* clean (110) surface of molybdenum, Si atom (bonded to 4 Mo of the surface) of reacted SiCl2 (split into Si (on Mo) and 2 × Cl (on Mo)), θ = 0.89 nm⁻²: r²SCAN ΔSCF on r²SCAN+rVV10 geometries (remark: its lab check passed, but had no case like this; other products may be lower) Si 2p3/2 BE (vs. EF, one-point calibration to experiment) 98.08 eV
* SiO2 (amorphous, 4.1 surface OH per nm²), Si atom (in H8NSi3; bonded to 2 H and N, and to O of the surface) of the adsorbed product of the step O-H* + SiH3(NSi2H6) → O-SiH2(NSi2H6)* + H2, θ = 0.69 nm⁻²: HSE06 ΔSCF on r²SCAN+rVV10 geometries (remark: its lab check passed, but had no case like this; one small patch, and a learned potential made the glass; the surface is metastable, as it has a lower form; the product may have lower forms) Si 2p3/2 BE (vs. E_vac of the adsorbate-free surface, one-point calibration to experiment) 107.51 eV, Si 2p3/2 binding energy shift relative to the substrate peak -1.40 eV
* clean C54 TiSi2(001) surface, surface Si atom (bonded to 2 Si and 4 Ti, and to 2 Si of the adsorbate; 0.1 Å above the adsorbate-free surface's top heavy atom) beside intact adsorbed Si2H6, θ = 0.64 nm⁻²: RPBE ΔSCF on r²SCAN+rVV10 geometries (remark: its lab check passed, but had no case like this; the thin slab distorts; the surface is metastable, as it has a lower form; partly dissociated, with a bond stretched by over 18%; at best metastable, as a reacted form is lower) Si 2p3/2 BE (vs. EF, one-point calibration to experiment) 99.59 eV, Si 2p3/2 binding energy shift relative to the substrate peak 0.52 eV
* β-Si3N4(0001) with 6.0 Cl and 6.0 NH per nm², surface Si atom (bonded to 4 N; 3.2 Å below the surface's top heavy atom; one of 9 alike): r²SCAN ΔSCF on r²SCAN+rVV10 geometries (remark: its lab check passed, but had no case like this) Si 2p3/2 binding energy (referenced to the vacuum level, calibrated to one measured line) 106.93 eV
* (2×1)-reconstructed Si(100) surface with each dimer atom capped by one H, surface Si atom (bonded to H and 2 Si, and to P of the adsorbate; level with the adsorbate-free surface's top heavy atom) beside reacted PCl3 (split into Cl2P (on Si) and Cl (on Si)), θ = 0.85 nm⁻²: HSE06 ΔSCF on r²SCAN+rVV10 geometries (remark: its lab check passed, but had no case like this; other products may be lower) Si 2p3/2 BE (vs. E_vac of the adsorbate-free surface, one-point calibration to experiment) 104.33 eV, Si 2p3/2 binding energy shift relative to the substrate peak 0.42 eV
* clean (111) surface of iridium, Si atom (bonded to 3 C and Cl) of intact adsorbed SiMe3Cl, θ = 0.98 nm⁻²: RPBE ΔSCF on r²SCAN+rVV10 geometries (remark: its lab check passed, but had no case like this; at best metastable, as a reacted form is lower) Si 2p3/2 BE (vs. EF, one-point calibration to experiment) 100.93 eV
* bare (010) surface of NiSi (space group Pnma, b < a and b < c), surface Si atom (bonded to 6 Ni, and to Si of the adsorbate; 1.4 Å below the adsorbate-free surface's top heavy atom) beside reacted SiH2 (split into SiH (on Ni and Si) and H (on Ni)), θ = 0.89 nm⁻²: RPBE ΔSCF on r²SCAN+rVV10 geometries (remark: its lab check passed, but had no case like this; the thin slab distorts; the surface is metastable, as it has a lower form; other products may be lower) Si 2p3/2 BE (vs. EF, one-point calibration to experiment) 99.54 eV, Si 2p3/2 binding energy shift relative to the substrate peak -0.14 eV
* clean Si-Co-Si trilayer-terminated CoSi2(111), surface Si atom (bonded to 3 Co and 2 Si, and to N of the adsorbate; level with the adsorbate-free surface's top heavy atom; one of 3 alike) beside intact adsorbed Ti(NMe2)4, θ = 0.91 nm⁻²: RPBE ΔSCF on r²SCAN+rVV10 geometries (remark: its lab check passed, but had no case like this) Si 2p3/2 BE (vs. EF, one-point calibration to experiment) 99.49 eV, Si 2p3/2 binding energy shift relative to the substrate peak 0.00 eV